Calculated properties

Q: What does DFT-r2SCAN give for PbCu3S4 (No. 156)?
A: The magnetic moment is 0.00 μB/atom.